Calculated properties

Calculations on O-site F in rutile titanium(IV) oxide (net spin 0 μB at charge +1 and 1 μB at charge 0) with DD-r²SCAN (remark: depends on the cell's size; the host also self-traps holes; from an extrapolated curve; such barriers missed their lab check, and real ones can be far lower) yield a Marcus capture barrier (hole capture at charge 0) of 1.35 eV.

Calculations on Be on Ga's site next to a vacancy of Ga in wurtzite GaN (space group P63mc) (net spin 2 μB at charge 0 and 3 μB at charge -1) with HISS (remark: the same atoms are lower as another defect; may be a broken-symmetry spin state; the spin is unsure; the carrier changes its orbital on the way; such barriers missed their lab check, and real ones can be far lower) yield a Marcus capture barrier (hole capture at charge -1) of 0.27 eV.

With DD-r²SCAN, we obtain for O-site N neighboring O-site N in monoclinic hafnium(IV) oxide (on the O site with 4 Hf neighbours at a mean 2.20 Å and the O site with 4 Hf neighbours at a mean 2.20 Å, net spin 0 μB at charge 0 and 1 μB at charge -1, in a metastable form at charge 0) (remark: one charge is never the lowest (negative U); a lower electronic state was found; the carrier changes its orbital on the way; such barriers missed their lab check, and real ones can be far lower) a Marcus capture barrier (electron capture at charge 0) of 0.04 eV.

Calculations on Si-site C neighboring O-site F in α-quartz silicon(IV) oxide (space group P3₂21) (net spin 0 μB at charge +1 and 1 μB at charge 0, in a metastable form at charge 0) with HSE06 (remark: other motions may carry the capture; such barriers missed their lab check, and real ones can be far lower) yield a Marcus capture barrier (electron capture at charge +1) of 0.01 eV.

Calculations on C-site B neighboring a Si vacancy in 4H-carborundum (on the hexagonal site of C and the hexagonal site of Si, net spin 0 μB at charge +1 and 1 μB at charge 0) with HSE06 (remark: one charge is never the lowest (negative U); the same atoms are lower as another defect; the spin is unsure; it has rearranged away from the named sites; the carrier changes its orbital on the way; such barriers missed their lab check, and real ones can be far lower) yield a Marcus capture barrier (electron capture at charge +1) of 0.05 eV, a classical capture barrier from the configuration-coordinate curves (hole capture at charge 0) of 2.09 eV and a Marcus capture barrier (hole capture at charge 0) of 1.30 eV.

With HSE06, we obtain for Au on Si's site next to Ge on Si's site in diamond cubic Si (space group Fd-3m) (net spin 3 μB at charge 0 and 2 μB at charge -1, in a metastable form at charge -1) (remark: the spin is unsure; the pair isn't bound at some charges; such barriers missed their lab check, and real ones can be far lower) a Marcus capture barrier (electron capture at charge 0) of 0.09 eV and a Marcus capture barrier (hole capture at charge -1) of 0.59 eV.

Calculations on interstitial H in cubic scandium sesquioxide (net spin 0 μB at charge +1 and 1 μB at charge 0) with DD-r²SCAN (remark: one charge is never the lowest (negative U); the carrier changes its orbital on the way; one vibration describes it poorly; other motions may carry the capture; from an extrapolated curve; such barriers missed their lab check, and real ones can be far lower) yield a Marcus capture barrier (hole capture at charge 0) of 0.08 eV.

With DD-r²SCAN, we obtain for a substitutional Y impurity in diamond (carbon) (net spin 1 μB at charge +2 and 0 μB at charge +1) (remark: may be a broken-symmetry spin state; the spin is unsure; the carrier changes its orbital on the way; such barriers missed their lab check, and real ones can be far lower) a Marcus capture barrier (hole capture at charge +1) of 0.01 eV.

With DD-r²SCAN, we obtain for interstitial H in 2H-tungsten(IV) sulfide (space group P6₃/mmc) (net spin 1 μB at charge 0 and 0 μB at charge -1) (remark: such barriers missed their lab check, and real ones can be far lower) a Marcus capture barrier (electron capture at charge 0) of 0.13 eV and a Marcus capture barrier (hole capture at charge -1) of 2.50 eV.

Calculations on a vacancy of O next to a vacancy of Zr in HfZrO4 (space group Pc) (on the O site with 2 Hf + 2 Zr neighbours at a mean 2.19 Å, net spin 0 μB at charge +2 and 1 μB at charge +1, in a metastable form at charge +1) with DD-r²SCAN (remark: a lower electronic state was found; one vibration describes it poorly; the carrier changes its orbital on the way; such barriers missed their lab check, and real ones can be far lower) yield a Marcus capture barrier (electron capture at charge +2) of 0.12 eV.

Calculations on a substitutional As impurity neighboring a lattice vacancy in diamond-cubic germanium (net spin 0 μB at charge -1 and 1 μB at charge -2) with DD-r²SCAN (remark: the spin is unsure; other motions may carry the capture; depends on the cell's size; such barriers missed their lab check, and real ones can be far lower) yield a Marcus capture barrier (hole capture at charge -2) of 0.93 eV.

With HISS, we obtain for O-site N in monoclinic zirconium(IV) oxide (on the O site with 3 Zr neighbours at a mean 2.09 Å, net spin 1 μB at charge +4 and 0 μB at charge +3, in a metastable form at charge +3) (remark: it has rearranged away from the named sites; one charge is never the lowest (negative U); other motions may carry the capture; such barriers missed their lab check, and real ones can be far lower) a Marcus capture barrier (electron capture at charge +4) of 0.44 eV.